Relaxed structures from a DFT study of interstitial H in amorphous In-Si oxide (In:Si = 5:1)

They can include metastable forms and reference structures, such as a clean host or a free molecule. Learned potentials proposed many of the starting structures, and made any amorphous part.

A periodic cell (HIn50O95Si10, charge +1), relaxed in r2SCAN:
156
Lattice="12.5959 0 0 0 12.5959 0 0 0 12.5959" pbc="T T T"
O 1.143 6.609 0.137
O 8.034 7.356 0.143
In 7.468 2.972 0.177
In 6.37 6.024 0.221
O 2.646 9.138 0.248
In 7.932 9.61 0.216
In 9.42 0.406 0.27
Si 0.059 1.446 0.461
O 11.084 1.835 0.487
O 4.537 7.066 0.574
O 9.97 9.181 0.643
O 2.784 4.114 0.835
O 0.035 9.946 0.842
O 9.091 4.173 0.866
In 10.038 6.977 1.003
In 4.593 9.329 1.029
O 4.738 11.539 1.239
O 6.2 4.155 1.43
O 11.813 4.602 1.363
In 1.138 8.249 1.568
O 8.179 1.656 1.74
O 2.173 11.982 1.676
In 1.18 5.057 1.801
O 0.775 1.799 1.872
In 4.394 3.271 1.936
O 9.746 11.811 2.145
Si 3.691 12.383 2.145
O 11.762 7.664 2.24
O 7.335 9.545 2.311
O 3.988 1.339 2.412
In 11.049 9.917 2.354
O 6.436 6.521 2.534
In 10.234 4.165 2.666
O 9.443 6.262 2.848
O 2.179 6.678 2.752
In 4.33 6.677 2.784
O 4.299 8.799 2.968
In 7.985 11.318 3.242
Si 7.821 2.049 3.262
Si 0.384 2.296 3.361
In 7.839 7.833 3.425
O 1.322 9.271 3.429
O 11.355 2.212 3.509
O 12.001 11.407 3.518
O 6.255 2.342 3.563
O 4.44 4.681 3.563
In 1.413 11.296 3.625
O 1.003 3.756 3.709
O 3.544 11.773 3.691
O 8.546 3.466 3.822
In 6.716 4.779 3.841
O 9.798 8.852 3.826
In 10.567 0.22 3.928
O 6.14 11.861 3.863
In 11.07 6.926 4.114
O 8.454 0.896 4.19
In 4.923 10.234 4.314
O 1.087 1.162 4.368
O 11.055 4.758 4.632
In 5.213 0.881 4.739
In 2.113 7.86 4.66
O 7.579 6.459 4.965
O 3.95 6.96 5.13
O 9.158 11.316 5.059
O 0.431 6.717 5.165
O 6.46 9.296 5.291
O 3.497 1.677 5.627
Si 2.062 0.954 5.676
In 0.42 4.617 5.743
O 3.293 9.575 5.701
In 10.022 3.243 5.795
O 6.035 4.159 5.79
In 4.166 4.956 5.771
In 9.988 9.602 5.827
O 2.001 11.892 5.791
O 10.571 0.991 5.871
O 10.606 7.518 6.122
O 12.082 9.955 6.154
In 8.48 0.259 6.449
O 6.382 1.022 6.484
O 4.551 11.655 6.476
O 2.392 4.327 6.604
In 8.704 6.777 6.625
Si 3.11 10.945 6.638
Si 6.912 9.578 6.82
O 11.876 3.212 6.908
O 1.398 1.5 7.036
O 9.365 4.866 7.013
O 8.296 8.751 6.97
O 8.677 2.352 7.142
In 12.495 7.548 7.124
In 4.135 7.981 7.054
O 7.279 11.08 7.327
In 11.93 1.086 7.384
In 6.631 2.954 7.377
O 2.085 7.667 7.391
Si 11.864 10.34 7.721
O 4.356 6.061 7.846
O 0.127 5.614 7.869
O 5.778 8.962 7.852
In 2.973 2.629 7.971
O 10.264 10.206 7.954
O 2.704 10.611 8.116
O 12.388 11.799 8.198
In 5.712 12.405 8.184
O 9.219 0.061 8.462
O 12.564 9.106 8.513
O 4.827 3.454 8.579
Si 8.914 4.893 8.587
In 2.249 5.799 8.587
O 7.335 4.544 8.674
O 9.08 6.492 8.846
O 3.87 0.784 8.901
In 12.12 3.81 8.976
O 6.86 1.584 9.142
O 1.724 3.747 9.249
O 11.447 1.699 9.347
In 9.062 1.873 9.4
In 1.885 9.211 9.38
In 8.914 10.917 9.434
O 9.87 3.939 9.483
In 5.522 5.471 9.548
O 6.092 11.302 9.914
O 1.49 0.855 10.072
O 1.397 7.202 10.084
O 3.783 8.548 10.09
In 5.837 9.127 10.097
Si 3.071 0.697 10.349
In 12.248 12.449 10.255
In 5.518 2.517 10.438
O 6.469 7.078 10.489
O 8.136 9.359 10.499
O 3.497 5.437 10.553
In 8.862 7.374 10.692
O 10.942 8.184 10.652
O 0.708 10.493 10.719
O 12.353 4.503 10.938
O 3.509 2.155 11.023
O 10.419 11.591 11.014
H 1.089 1.734 11.105
In 12.257 6.604 11.107
O 6.29 4.343 11.32
O 3.456 12.064 11.333
In 2.282 3.871 11.362
O 9.014 2.085 11.49
In 3.019 7.235 11.62
In 11.414 9.843 11.715
O 10.276 5.995 11.792
O 0.861 2.345 11.933
In 5.813 12.01 11.945
In 10.649 3.846 12.112
O 6.026 1.492 12.172
O 5.9 9.743 12.152
In 1.769 11.079 12.438
O 0.151 12.56 12.433
O 7.843 11.695 12.57

A periodic cell (HIn50O95Si10, charge +1), relaxed in HSE06:
156
Lattice="12.5959 0 0 0 12.5959 0 0 0 12.5959" pbc="T T T"
O 1.134 6.618 0.148
O 8.034 7.358 0.134
In 7.452 2.984 0.168
In 6.351 6.04 0.152
In 7.938 9.612 0.228
In 9.373 0.451 0.326
O 2.634 9.136 0.262
Si 0.061 1.45 0.447
O 11.085 1.824 0.462
O 4.536 7.066 0.575
O 9.976 9.191 0.641
O 2.783 4.112 0.846
O 0.028 9.946 0.843
O 9.102 4.136 0.881
In 10.034 7.02 1.03
In 4.574 9.337 1.014
O 4.735 11.533 1.216
O 6.162 4.177 1.359
O 11.825 4.585 1.396
In 1.129 8.255 1.571
O 8.136 1.665 1.744
O 2.177 11.968 1.667
In 1.187 5.058 1.801
O 0.765 1.8 1.861
In 4.403 3.283 1.952
Si 3.695 12.388 2.121
O 9.729 11.829 2.17
O 3.985 1.344 2.331
O 11.763 7.687 2.266
O 7.4 9.545 2.33
In 11.04 9.933 2.353
O 6.45 6.508 2.572
In 10.227 4.181 2.684
O 2.191 6.678 2.739
In 4.349 6.676 2.764
O 9.465 6.275 2.855
O 4.35 8.791 2.951
Si 7.804 2.06 3.27
In 7.994 11.312 3.282
Si 0.377 2.296 3.35
In 7.843 7.831 3.443
O 1.366 9.277 3.417
O 11.354 2.201 3.503
O 12.003 11.418 3.498
O 6.237 2.332 3.573
O 4.455 4.695 3.563
In 1.415 11.299 3.601
O 0.99 3.754 3.709
O 3.554 11.78 3.666
O 8.514 3.486 3.806
O 9.81 8.861 3.841
In 10.571 0.226 3.949
In 6.726 4.811 3.893
O 6.141 11.843 3.864
In 11.074 6.936 4.129
O 8.456 0.915 4.192
In 4.913 10.23 4.307
O 1.089 1.164 4.353
O 11.046 4.754 4.648
In 2.116 7.846 4.632
In 5.235 0.855 4.755
O 7.628 6.472 4.989
O 3.927 6.946 5.14
O 9.162 11.335 5.081
O 0.441 6.715 5.17
O 6.432 9.29 5.303
Si 2.081 0.95 5.645
O 3.512 1.663 5.574
In 0.427 4.611 5.745
O 3.298 9.568 5.693
In 10.03 3.254 5.833
O 6.015 4.17 5.802
In 4.146 4.946 5.767
In 9.992 9.613 5.828
O 2.009 11.89 5.763
O 10.579 1.004 5.885
O 10.628 7.528 6.134
O 12.073 9.986 6.128
In 8.479 0.266 6.47
O 6.386 1.012 6.494
O 4.539 11.655 6.482
O 2.39 4.302 6.595
Si 3.104 10.939 6.624
In 8.734 6.795 6.654
Si 6.896 9.57 6.825
O 11.889 3.219 6.915
O 1.422 1.499 7.008
O 9.368 4.883 7.033
In 4.13 7.966 7.043
O 8.295 8.762 6.953
O 8.667 2.358 7.133
In 12.515 7.532 7.131
O 7.245 11.072 7.322
In 11.961 1.092 7.37
In 6.618 2.947 7.373
O 2.094 7.661 7.425
Si 11.88 10.347 7.694
O 0.14 5.605 7.868
O 4.331 6.056 7.859
O 5.776 8.925 7.856
O 10.283 10.206 7.94
In 2.951 2.63 7.994
O 2.678 10.595 8.089
O 12.39 11.805 8.181
In 5.707 12.389 8.193
O 9.162 0.048 8.483
O 12.579 9.11 8.478
O 4.81 3.438 8.574
O 7.303 4.556 8.638
Si 8.884 4.883 8.594
In 2.243 5.803 8.611
O 3.863 0.782 8.901
O 9.046 6.478 8.884
In 12.108 3.803 8.98
O 6.854 1.585 9.126
O 11.449 1.689 9.318
O 1.722 3.761 9.274
In 9.049 1.857 9.417
In 1.888 9.206 9.374
O 9.826 3.913 9.476
In 5.509 5.465 9.538
In 8.991 10.888 9.45
O 6.012 11.284 9.926
O 1.489 0.879 10.056
O 1.39 7.198 10.097
O 3.765 8.568 10.131
In 5.823 9.12 10.114
In 12.274 12.443 10.235
Si 3.064 0.692 10.343
In 5.527 2.503 10.422
O 6.409 7.063 10.53
O 8.139 9.351 10.486
O 3.492 5.442 10.574
In 8.904 7.39 10.714
O 10.967 8.176 10.659
O 0.724 10.481 10.717
O 12.278 4.507 10.919
O 3.526 2.142 11.019
O 10.475 11.54 10.953
H 1.077 1.77 11.109
In 12.263 6.594 11.126
O 6.293 4.327 11.278
O 3.422 12.066 11.332
In 2.346 3.85 11.376
O 8.987 2.063 11.502
In 3.01 7.239 11.627
In 11.442 9.835 11.71
O 0.86 2.37 11.928
O 10.294 6.025 11.852
In 5.836 12.004 11.94
O 6.052 1.475 12.135
In 10.664 3.866 12.156
O 5.918 9.733 12.172
In 1.773 11.079 12.43
O 0.173 12.575 12.406
O 7.875 11.685 12.534

A periodic cell (HIn50O95Si10, charge -1), relaxed in r2SCAN:
156
Lattice="12.5959 0 0 0 12.5959 0 0 0 12.5959" pbc="T T T"
O 0.926 3.385 0.086
O 1.081 6.649 0.145
In 7.463 2.914 0.213
In 6.412 5.983 0.224
O 8.023 7.378 0.184
O 2.652 9.165 0.307
In 7.862 9.617 0.251
In 9.383 0.3 0.43
Si 0.152 2.012 0.511
O 4.589 7.098 0.539
H 11.029 12.414 0.483
O 9.922 9.248 0.579
O 11.208 2.534 0.682
O 9.029 4.27 0.81
O 0.01 10.086 0.807
O 3.166 4.426 0.979
In 10.031 7.011 1.098
In 4.652 9.282 1.133
O 4.674 11.497 1.252
O 6.249 4.103 1.461
In 1.061 8.31 1.557
In 1.217 4.978 1.685
O 2.115 11.981 1.721
O 8.27 1.67 1.801
O 0.773 1.717 1.994
In 4.486 3.198 2.051
O 11.782 5.293 2.056
Si 3.647 12.343 2.176
O 11.652 7.984 2.336
O 7.001 9.435 2.263
In 10.928 10.031 2.309
O 3.951 1.292 2.412
O 9.499 11.705 2.396
In 10.301 3.887 2.475
O 6.381 6.443 2.521
In 4.26 6.494 2.616
O 2.148 6.678 2.678
O 9.377 6.376 2.936
O 4.204 8.655 3.046
Si 7.832 2.041 3.316
In 7.763 7.757 3.401
O 1.35 9.304 3.417
Si 0.387 2.236 3.455
O 11.343 2.168 3.55
In 7.951 10.916 3.542
O 6.242 2.272 3.555
O 4.474 4.64 3.647
O 11.924 11.4 3.579
In 1.342 11.318 3.663
O 3.516 11.705 3.704
O 8.547 3.501 3.755
O 1.041 3.674 3.795
O 9.367 9.174 3.758
In 6.729 4.766 3.877
In 11.289 6.601 3.917
O 6.14 11.79 3.878
In 10.459 0.191 4.001
O 8.444 0.984 4.345
In 4.9 10.159 4.291
O 1.055 1.071 4.443
In 2.244 7.857 4.512
O 11.087 4.636 4.718
In 5.273 0.798 4.803
O 7.467 6.444 5.024
O 0.574 6.675 5.11
O 3.953 6.911 5.209
O 6.545 9.386 5.281
O 9.188 11.367 5.264
O 3.538 1.64 5.546
Si 2.117 0.929 5.693
O 3.339 9.565 5.733
In 10.054 9.556 5.749
In 10.053 3.221 5.845
O 6.034 4.058 5.806
In 0.487 4.59 5.76
In 4.189 4.919 5.832
O 2.033 11.871 5.839
O 10.61 1.037 5.92
O 10.677 7.49 5.863
O 12.179 9.852 6.155
In 8.5 0.306 6.526
In 8.824 6.727 6.511
O 4.582 11.669 6.498
O 6.408 0.992 6.561
O 2.427 4.273 6.679
Si 3.155 10.936 6.662
Si 6.977 9.524 6.844
O 11.944 3.2 6.949
O 8.357 8.68 6.927
O 1.465 1.524 7.032
In 12.574 7.615 6.987
O 9.462 4.872 7.106
In 4.136 7.952 7.079
O 8.683 2.393 7.195
In 11.997 1.085 7.4
In 6.624 2.946 7.442
O 7.318 10.998 7.445
O 2.108 7.728 7.5
Si 11.912 10.332 7.708
O 0.165 5.673 7.806
O 5.828 8.875 7.834
O 10.307 10.176 7.841
O 4.342 6.041 7.894
In 2.922 2.626 8.119
O 2.776 10.625 8.15
O 12.42 11.797 8.158
In 5.74 12.363 8.225
O 9.212 0.054 8.48
O 12.58 9.106 8.534
O 7.266 4.671 8.568
Si 8.857 4.949 8.629
In 2.248 5.851 8.635
O 4.812 3.46 8.659
In 12.181 3.847 8.926
O 9.1 6.526 8.894
O 4.032 0.858 9.02
O 6.903 1.605 9.194
O 11.417 1.771 9.327
O 1.743 3.847 9.366
In 1.894 9.244 9.395
In 9.012 10.838 9.351
In 9.072 1.829 9.454
O 9.649 3.938 9.619
In 5.521 5.475 9.585
O 1.581 0.893 9.73
O 5.958 11.276 9.95
O 1.403 7.235 10.136
O 3.788 8.553 10.089
In 5.842 9.111 10.106
In 12.354 0.024 10.277
Si 3.034 0.719 10.351
In 5.5 2.462 10.467
O 6.48 7.062 10.541
O 8.102 9.372 10.459
O 3.545 5.506 10.615
O 10.943 8.228 10.624
In 8.877 7.423 10.736
O 0.757 10.611 10.744
O 10.566 11.514 10.693
O 12.089 4.58 10.793
O 3.476 2.138 11.124
In 12.229 6.638 11.092
O 6.324 4.298 11.324
O 3.385 12.096 11.357
In 2.483 3.919 11.473
O 9.047 2.029 11.567
In 3.012 7.306 11.662
In 11.414 9.907 11.665
In 10.357 3.895 11.811
O 10.277 6.092 11.877
In 5.757 11.972 11.966
O 0.413 0.7 12.205
O 6.009 1.458 12.212
O 5.847 9.73 12.154
In 1.764 11.15 12.476
O 7.801 11.683 12.513

A periodic cell (HIn50O95Si10, charge -1), relaxed in HSE06:
156
Lattice="12.5959 0 0 0 12.5959 0 0 0 12.5959" pbc="T T T"
In 6.387 5.992 0.141
In 7.434 2.9 0.188
O 1.079 6.662 0.163
O 8.028 7.372 0.162
O 2.641 9.159 0.322
In 7.853 9.598 0.286
In 9.356 0.29 0.431
Si 0.13 2.1 0.472
H 11.008 12.441 0.481
O 4.577 7.084 0.561
O 9.922 9.259 0.605
O 11.187 2.607 0.677
O 8.991 4.256 0.769
O 0.011 10.087 0.819
O 3.112 4.356 0.984
In 10.028 7.071 1.141
In 4.623 9.28 1.125
O 4.663 11.486 1.217
O 6.19 4.122 1.357
In 1.052 8.311 1.566
In 1.217 4.995 1.684
O 2.116 12.022 1.688
O 8.25 1.662 1.779
O 0.808 1.854 1.941
In 4.484 3.216 2.061
O 11.803 5.269 2.137
Si 3.659 12.352 2.145
O 7.058 9.421 2.298
In 10.935 10.039 2.337
O 4.002 1.289 2.362
In 10.297 3.867 2.405
O 11.661 7.994 2.372
O 9.518 11.708 2.427
O 6.411 6.424 2.56
In 4.304 6.514 2.638
O 2.184 6.683 2.665
O 9.394 6.401 2.948
O 4.254 8.663 3.044
Si 7.852 2.059 3.295
Si 0.407 2.268 3.434
In 7.776 7.749 3.445
O 1.395 9.313 3.396
O 11.369 2.169 3.522
O 6.266 2.283 3.548
O 4.494 4.651 3.638
In 7.978 10.913 3.555
In 1.358 11.323 3.618
O 11.945 11.416 3.574
O 8.548 3.531 3.679
O 3.529 11.689 3.656
O 1.055 3.688 3.829
O 9.378 9.18 3.798
In 6.751 4.775 3.908
In 11.29 6.579 3.939
O 6.164 11.773 3.898
In 10.483 0.206 4.015
O 8.482 1.025 4.336
In 4.907 10.166 4.304
O 1.091 1.078 4.384
In 2.248 7.851 4.488
In 5.325 0.805 4.788
O 11.104 4.651 4.804
O 7.531 6.418 5.054
O 0.589 6.695 5.109
O 3.936 6.897 5.212
O 6.511 9.35 5.316
O 9.192 11.383 5.284
O 3.57 1.612 5.475
Si 2.15 0.918 5.636
O 3.344 9.556 5.727
O 6.015 4.041 5.794
In 0.516 4.6 5.76
In 4.181 4.906 5.821
In 10.033 9.555 5.781
O 2.047 11.863 5.786
O 10.64 1.051 5.932
In 10.104 3.24 5.918
O 10.69 7.489 5.888
O 12.148 9.859 6.167
In 8.519 0.329 6.525
In 8.866 6.701 6.549
O 4.573 11.655 6.513
O 6.427 0.972 6.557
Si 3.143 10.929 6.647
O 2.446 4.231 6.653
O 8.347 8.646 6.933
Si 6.961 9.483 6.871
O 1.51 1.496 6.989
O 12.008 3.182 6.953
In -0.001 7.615 6.983
In 4.13 7.937 7.063
O 8.682 2.408 7.176
O 9.524 4.883 7.221
In 12.049 1.072 7.39
In 6.621 2.939 7.427
O 2.12 7.742 7.531
O 7.298 10.952 7.471
Si 11.898 10.324 7.719
O 0.219 5.67 7.778
O 4.306 6.034 7.899
O 5.816 8.821 7.859
O 10.297 10.157 7.866
In 2.921 2.621 8.108
O 2.719 10.624 8.12
O 12.391 11.791 8.17
In 5.743 12.339 8.223
O 9.148 0.042 8.493
O 7.211 4.732 8.468
O 12.579 9.095 8.528
O 4.802 3.437 8.632
Si 8.795 4.952 8.688
In 2.249 5.866 8.657
In 12.255 3.824 8.9
O 4.025 0.84 9.008
O 9.045 6.515 8.994
O 6.889 1.602 9.162
O 11.407 1.775 9.291
O 1.764 3.849 9.366
In 1.886 9.248 9.394
In 9.004 10.823 9.358
In 9.045 1.802 9.478
In 5.495 5.458 9.567
O 1.569 0.891 9.709
O 9.444 3.905 9.723
O 5.933 11.251 9.956
O 3.755 8.596 10.144
In 5.825 9.086 10.134
O 1.402 7.232 10.153
In 12.338 0.044 10.284
Si 3.02 0.708 10.33
In 5.49 2.438 10.434
O 8.1 9.351 10.459
O 3.528 5.503 10.634
O 6.357 7.031 10.609
O 11.942 4.633 10.676
O 10.986 8.242 10.67
O 10.566 11.506 10.684
In 8.968 7.462 10.791
O 0.747 10.623 10.76
O 3.473 2.124 11.1
In 12.247 6.634 11.118
O 6.313 4.263 11.252
O 3.352 12.091 11.341
In 2.52 3.897 11.492
O 9.027 1.974 11.582
In 3.013 7.304 11.669
In 11.419 9.935 11.689
In 10.302 3.92 11.781
O 10.339 6.126 11.973
In 5.775 11.953 11.957
O 0.361 0.783 12.18
O 6.022 1.426 12.155
O 5.853 9.708 12.178
In 1.783 11.127 12.47
O 7.797 11.648 12.535
O 0.849 3.481 12.577

A periodic cell (In50O95Si10), relaxed in r2SCAN:
155
Lattice="12.5959 0 0 0 12.5959 0 0 0 12.5959" pbc="T T T"
O 0.769 3.149 0.101
O 1.071 6.646 0.142
In 7.447 2.961 0.202
In 6.372 6.04 0.2
O 8.046 7.361 0.174
In 7.903 9.613 0.216
In 9.443 0.415 0.281
O 2.634 9.153 0.252
O 11.104 1.889 0.438
Si 0.134 1.718 0.524
O 4.552 7.113 0.542
O 9.954 9.23 0.608
O 9.154 4.145 0.848
O 0.022 10.084 0.814
O 3.03 4.375 0.897
In 10.083 7.005 1.061
In 4.611 9.33 1.051
O 4.766 11.535 1.254
O 6.253 4.166 1.466
In 1.101 8.318 1.562
O 8.168 1.646 1.747
In 1.187 4.981 1.71
O 2.199 11.825 1.746
In 4.458 3.257 1.994
O 11.748 5.276 1.964
O 3.782 1.382 2.058
O 0.652 1.528 2.056
Si 3.69 12.403 2.108
O 7.087 9.512 2.234
O 9.704 11.845 2.168
O 11.692 7.969 2.333
In 11.011 10.025 2.327
O 6.376 6.53 2.519
In 10.167 4.126 2.682
In 4.265 6.605 2.674
O 2.14 6.704 2.699
O 9.399 6.374 2.913
O 4.194 8.757 2.978
Si 7.746 2.021 3.264
Si 0.33 2.257 3.447
In 7.777 7.83 3.398
O 1.334 9.331 3.442
In 8.074 11.057 3.351
O 6.144 2.182 3.51
O 11.285 2.265 3.55
O 4.451 4.682 3.6
O 11.956 11.43 3.599
O 1.002 3.704 3.711
O 9.421 9.232 3.717
In 1.384 11.354 3.658
O 3.663 11.927 3.71
O 8.405 3.501 3.754
In 6.688 4.828 3.857
In 10.512 0.262 3.964
In 11.277 6.703 3.957
O 6.274 11.774 3.963
In 4.951 10.205 4.225
O 8.461 0.986 4.262
O 0.987 1.157 4.508
In 2.198 7.885 4.56
O 11.023 4.699 4.713
In 5.234 0.743 4.837
O 7.508 6.474 4.981
O 0.535 6.686 5.124
O 3.945 6.933 5.157
O 9.226 11.413 5.166
O 6.43 9.256 5.297
O 3.508 1.692 5.55
Si 2.095 0.966 5.702
O 3.358 9.605 5.686
O 6.017 4.113 5.787
In 0.469 4.607 5.754
In 4.157 4.932 5.803
In 10.002 9.614 5.776
O 2.032 11.894 5.779
O 10.6 1.042 5.923
In 10.051 3.218 5.862
O 10.651 7.54 5.875
O 12.072 9.921 6.216
In 8.48 0.288 6.485
O 6.409 1.029 6.544
In 8.798 6.761 6.517
O 4.556 11.726 6.51
Si 3.145 10.956 6.633
O 2.398 4.293 6.658
Si 6.934 9.54 6.811
O 11.941 3.205 6.924
O 8.334 8.724 6.896
In 12.534 7.621 7.018
In 4.147 7.979 7.04
O 1.465 1.484 7.085
O 9.411 4.883 7.065
O 8.67 2.384 7.184
O 7.276 11.045 7.32
In 11.992 1.079 7.406
In 6.605 2.977 7.411
O 2.096 7.729 7.435
O 0.125 5.675 7.81
Si 11.821 10.332 7.785
O 4.331 6.069 7.869
O 5.818 8.909 7.861
O 10.226 10.185 7.996
In 2.919 2.627 8.117
O 2.729 10.622 8.106
O 12.342 11.798 8.24
In 5.753 12.402 8.219
O 9.178 0.06 8.496
O 12.545 9.091 8.546
O 4.795 3.483 8.63
O 7.28 4.64 8.621
Si 8.865 4.958 8.609
In 2.237 5.845 8.614
In 12.128 3.859 8.928
O 9.08 6.546 8.858
O 4.027 0.855 9.021
O 6.874 1.638 9.168
O 11.414 1.767 9.332
O 1.696 3.829 9.327
In 9.043 1.887 9.389
In 1.88 9.237 9.374
O 9.752 3.975 9.55
In 8.905 10.941 9.497
In 5.485 5.48 9.58
O 1.574 0.888 9.787
O 6.133 11.292 9.92
O 1.383 7.223 10.104
O 3.772 8.558 10.089
In 5.831 9.114 10.097
In 12.353 0.02 10.295
Si 3.046 0.717 10.365
In 5.474 2.498 10.455
O 6.449 7.066 10.546
O 8.133 9.352 10.507
O 3.482 5.451 10.595
In 8.884 7.39 10.729
O 10.939 8.216 10.665
O 0.709 10.57 10.718
O 12.17 4.532 10.852
O 3.457 2.155 11.113
In 12.228 6.618 11.097
O 10.503 11.716 11.071
O 6.302 4.324 11.335
O 3.428 12.075 11.341
O 8.993 2.104 11.487
In 2.305 3.856 11.458
In 2.992 7.258 11.638
In 11.416 9.899 11.681
O 10.265 6.027 11.844
In 10.46 3.798 11.867
In 5.825 12.004 11.95
O 5.875 9.762 12.13
O 6.032 1.478 12.167
O 0.516 0.391 12.279
In 1.768 11.135 12.439
O 7.894 11.695 12.452

A periodic cell (HIn50O95Si10, charge +1), relaxed in r2SCAN:
156
Lattice="12.5959 0 0 0 12.5959 0 0 0 12.5959" pbc="T T T"
In 7.534 2.933 0.093
O 1.115 6.693 0.127
O 8.062 7.31 0.14
In 6.359 6.009 0.154
In 9.383 0.282 0.295
O 2.645 9.154 0.25
In 7.909 9.551 0.254
Si 12.579 1.458 0.541
O 4.526 7.049 0.566
O 9.969 9.173 0.641
O 2.7 4.094 0.737
O 9.24 4.058 0.783
O 0.016 10.054 0.855
O 11.081 1.175 1.029
In 10.109 6.992 1.002
In 4.577 9.328 1.054
O 4.754 11.532 1.266
O 6.23 4.114 1.356
O 11.793 4.824 1.417
In 1.131 8.315 1.56
O 8.12 1.615 1.695
O 2.19 11.98 1.685
In 4.368 3.287 1.794
In 1.203 5.104 1.784
O 0.858 1.845 1.876
Si 3.707 12.407 2.144
O 9.65 11.662 2.218
O 4.004 1.368 2.35
O 11.764 7.766 2.277
O 7.272 9.475 2.335
In 11.021 9.93 2.388
O 6.431 6.464 2.512
In 10.242 4.178 2.657
O 2.194 6.72 2.723
O 9.452 6.268 2.818
In 4.342 6.668 2.761
O 4.27 8.794 2.997
Si 7.822 2.018 3.221
Si 0.449 2.354 3.352
In 7.846 7.755 3.398
O 1.352 9.327 3.423
In 7.971 11.19 3.361
O 11.421 2.307 3.541
O 4.424 4.652 3.495
O 11.985 11.437 3.545
O 6.272 2.334 3.573
In 1.4 11.353 3.604
O 1.053 3.822 3.694
O 3.563 11.836 3.708
In 10.572 0.312 3.763
O 8.555 3.447 3.764
In 6.69 4.712 3.809
O 9.746 8.848 3.857
O 6.143 11.845 3.915
O 8.487 0.882 4.148
In 11.067 6.953 4.115
In 4.893 10.243 4.329
O 1.135 1.214 4.362
O 11.052 4.806 4.625
In 2.146 7.895 4.614
In 5.244 0.895 4.758
O 7.575 6.393 4.951
O 0.454 6.775 5.133
O 3.952 6.95 5.113
O 9.116 11.291 5.139
O 6.394 9.29 5.345
Si 2.087 0.967 5.667
O 3.528 1.69 5.665
In 0.428 4.667 5.708
In 4.154 4.934 5.717
O 10.594 0.984 5.792
In 10.044 3.247 5.76
O 6.005 4.106 5.769
O 3.294 9.598 5.774
O 2.011 11.908 5.758
In 9.961 9.587 5.871
O 10.61 7.511 6.128
O 12.052 9.937 6.217
In 8.538 0.276 6.437
O 6.431 1.009 6.493
O 2.392 4.324 6.562
In 8.711 6.738 6.602
O 4.535 11.689 6.568
Si 3.091 10.987 6.667
O 11.903 3.21 6.841
Si 6.897 9.548 6.859
O 1.421 1.463 7.045
O 9.426 4.86 7.037
In 4.163 7.941 7.036
O 8.266 8.694 6.972
O 8.713 2.359 7.119
In 12.533 7.614 7.084
In 11.924 1.079 7.327
In 6.663 2.956 7.382
O 2.114 7.719 7.427
O 7.304 11.034 7.387
O 0.162 5.649 7.79
O 4.344 6.029 7.832
Si 11.813 10.334 7.785
In 2.991 2.652 7.913
O 5.766 8.937 7.898
O 10.218 10.174 8.015
O 2.541 10.808 8.143
O 12.309 11.813 8.237
In 5.807 12.414 8.209
O 9.226 0.068 8.474
O 4.817 3.453 8.577
O 7.334 4.582 8.628
Si 8.922 4.896 8.597
In 2.235 5.798 8.603
O 12.558 9.11 8.551
In 12.093 3.859 8.878
O 9.094 6.49 8.865
H 1.812 12.264 8.938
O 4.085 0.858 9.045
O 6.892 1.64 9.164
O 1.667 3.656 9.163
O 11.503 1.739 9.292
In 9.072 1.869 9.437
In 1.901 9.242 9.374
In 8.81 10.927 9.436
O 9.869 3.935 9.505
In 5.478 5.435 9.549
O 1.67 0.376 9.622
O 6.192 11.294 9.932
O 1.433 7.27 10.063
O 3.788 8.581 10.103
In 5.846 9.097 10.127
In 12.204 12.57 10.298
Si 3.129 0.637 10.371
In 5.397 2.481 10.419
O 3.379 5.369 10.526
O 8.105 9.325 10.506
O 6.405 7.02 10.554
O 10.9 8.279 10.621
O 12.476 4.749 10.737
In 8.89 7.379 10.699
O 0.689 10.516 10.732
O 3.215 2.103 11.07
In 12.278 6.784 11.051
O 10.418 11.651 11.063
In 1.924 3.8 11.319
O 6.266 4.282 11.272
O 3.514 12.018 11.35
O 9.114 1.969 11.524
In 3.019 7.201 11.605
In 11.399 9.902 11.724
O 10.357 6.049 11.779
In 5.817 11.985 11.962
O 5.966 1.487 12.13
O 0.073 2.741 12.143
In 10.893 3.975 12.11
O 0.545 0.248 12.206
O 5.883 9.712 12.171
In 1.779 11.085 12.438
O 7.815 11.621 12.556
